First-principles data

MS-B86bl gives Pt7Ti (P-6m2, #187) a density of states within about 0.2 eV of the Fermi level of 1.145 states/eV per atom.

DFT-PBEsol gives Mn4OsGe (Cmmm) (remark: doubtful) a density of states within about 0.2 eV of the Fermi level of 1.141 states/eV per atom, a spin polarisation near the Fermi level of -1.53 % and a largest spin moment on one atom of 1.883 μB.

DFT-PBEsol gives AlNiRh (P3m1, #156) a density of states within about 0.2 eV of the Fermi level of 1.172 states/eV per atom, a spin polarisation near the Fermi level of -7.41 %, a largest spin moment on one atom of 0.308 μB, a shear modulus (Hill average) of 91.04 GPa, a Young's modulus (Hill average) of 233.6 GPa and an elastic constant C11 of 303.1 GPa.

DFT-r2SCAN predicts that BaCuSO (Pmmm) (+1.5% uniaxial strain along [001]) has a density of states within about 0.2 eV of the Fermi level of 0.388 states/eV per atom and a mean Fermi velocity of 4.478 10⁵ m/s.

DFT-r2SCAN gives TiMoCo6 (P-6m2) (at 16 GPa) a density of states within about 0.2 eV of the Fermi level of 0.738 states/eV per atom.

LAK predicts that ordered PtNiGe0.5Si1.5 (Pm, #6) has a density of states within about 0.2 eV of the Fermi level of 0.248 states/eV per atom.

WC predicts that SnCo2Ni5 (I4/mmm, #139) has a density of states within about 0.2 eV of the Fermi level of 1.012 states/eV per atom, a spin polarisation near the Fermi level of -51.28 % and a largest spin moment on one atom of 1.684 μB.

DFT (LDA) gives Ga3Ag4MgSr2 (P-4m2, #115) a density of states within about 0.2 eV of the Fermi level of 0.523 states/eV per atom.

DFT-HSE06 predicts that MoNbW6Ta2 (Amm2, #38) has a density of states within about 0.2 eV of the Fermi level of 0.374 states/eV per atom.

DFT-HSE06 gives Pd3Pb4 (R-3m) a density of states within about 0.2 eV of the Fermi level of 0.362 states/eV per atom.

DFT (LDA) gives TaZrSc2N4 (P2/m, #10) (under uniaxial strain of +1.5% in the [001] direction) a density of states within about 0.2 eV of the Fermi level of 0.280 states/eV per atom.

MS-PBEl gives Ni3Ru3Ge2Si2 (Cm, #8) a density of states within about 0.2 eV of the Fermi level of 0.664 states/eV per atom.